First-principles data

monoclinic Cd₃S₅SeZn₃ (Cm) was studied in PBEsol, where its direction-averaged hole mass m_h (harmonic mean) equals 0.327 m_e.
Ba2ZrTiO6 (Pmm2) (+1% biaxial strain in the (010) plane) was studied in vdW-DF-cx (remark: doubtful), where its direction-averaged hole mass m_h (harmonic mean) equals 1.299 m_e.
α-Hg₂MoO₄ (+2.4% uniaxial strain along [001]) was studied in GLLB-SC, where its direction-averaged hole mass m_h (harmonic mean) equals 0.682 m_e.
tetragonal yttrium scandium indium nitride YSc₂InN₄ (I4/mmm) (+6.75% shear strain between [110] and [001]) was studied in r2SCAN (remark: doubtful: two programs disagree under PBEsol), where its direction-averaged hole mass m_h (harmonic mean) equals 0.411 m_e.